Sn3S2Te2Se2, sheet by hybrid DFT (HSE06) (remark: doubtful) => electron affinity χ 5.08 eV
alpha-PbF2 (Pnma), (010) surface, 3.9 Å film by DFT (PBE) => electron affinity χ 1.93 eV
As1 Cl3 I3 Sb1 (P3), 2D sheet, 1-layer-thick film by DFT (LDA) (remark: doubtful) => electron affinity χ 4.31 eV
Ge5 Si1 (100) (I-4m2), H-terminated 8.0 Å slab by DFT (PBE) => electron affinity χ 3.24 eV
wurtzite CdS (P63mc), (10-10) surface, 10.9 Å film by DFT (PBE) => electron affinity χ 4.50 eV; vs experiment: CdS (P63mc): electron affinity 4.5 eV (approximate value)
Al1 As2 Ga2 Sb1 (010) (Cm), t_film = 8.4 Å by DFT (LDA) => electron affinity χ 4.09 eV
Pb4 Se3 Te1 (100) (C2/m), t_film = 21.4 Å by revPBE => electron affinity χ 4.24 eV
CsRbPtCl6 (F-43m), (110) surface, 11.0 Å film by HSE06@PBE => electron affinity χ 4.57 eV
Sb4Se3Te3 (C2/m), (010) surface, 4.1 Å film by DFT (PBE) => electron affinity χ 3.52 eV
IrCoGeSi (P21), (100) surface, 4.6 Å film by DFT (PBE) => electron affinity χ 4.71 eV
lithium zinc phosphide, film with its surfaces parallel to the (110) planes, approximately 14 Å thick, with Ag on the outermost Li sites by DFT (r2SCAN) => electron affinity χ 3.64 eV
zirconium(IV) oxide (100) (C2/m), t_film = 12.6 Å by DFT (r2SCAN) => electron affinity χ 2.65 eV; vs experiment: ZrO2 (phase not stated): electron affinity 2.07 eV
1T-stannic selenide (P-3m1), 2D sheet, 3 monolayers by PBEsol+D3(BJ)+SOC => electron affinity χ 5.32 eV; vs experiment: SnSe2 (P-3m1): electron affinity 5.18 eV (n-type)
BiCuSeO (P4/nmm), (100) surface, 7.9 Å film by HSEsol => electron affinity χ 3.74 eV
Cd2HgSSe2 (Imm2), (100) surface, 8.5 Å film by DFT (PBEsol) => electron affinity χ 4.56 eV
boron monoarsenide (Fmm2), 2D sheet, 3 monolayers by DFT (PBE) => electron affinity χ 4.34 eV
Cd1 Cl8 Zn3 (R-3m), 2D sheet, 2 monolayers by HSE06@PBE => electron affinity χ 3.18 eV
Bi2O2Te (I4/mmm), (101) surface, 3.8 Å film by DFT (PBE) => electron affinity χ 3.69 eV
WMoS4 (Cm), sheet, 2 layers by HSE06@PBE (remark: doubtful) => electron affinity χ 3.79 eV
Cd2STe (P3m1), (11-20) surface, 4.3 Å film by DFT (PBE) => electron affinity χ 3.33 eV
Ga1 O3 Sc1 (100) (C2/m), t_film = 12.7 Å by hybrid DFT (HSE06) => electron affinity χ 2.48 eV
ZrSiC2 (P63mc), (11-20) surface, 6.6 Å film by revPBE => electron affinity χ 2.41 eV
thortveitite-type cadmium pyrovanadate (110), t_film = 16.6 Å by DFT (PBE) => electron affinity χ 4.61 eV
Ge1 Si2 Sn1 (11-20) (P3m1), H-terminated 8.2 Å slab by rVV10 => electron affinity χ 3.50 eV